Calculated properties

Compound & System & Functional & Effective coordination of Al atoms & Mean bond length of aluminum atoms [Å] & Effective coordination of Hf atoms & Mean bond length of hafnium atoms [Å] & Effective coordination of O atoms & Mean bond length of oxygen atoms [Å] \\
\hline
P21/c monoclinic phase of HfO$_2$ with Al dopants at 6.25% of cation sites and charge-neutralizing O vacancies at 1.56% of sites & lattice-matched to the polar phase's (001) plane under +1% biaxial strain, own minimum-energy orientation, cation disorder from a single Hf$_{30}$Al$_2$O$_{63}$ SQS & r2SCAN+rVV10 & 5.2 & 1.916 & 6.6 & 2.111 & 3.3 & 2.099 \\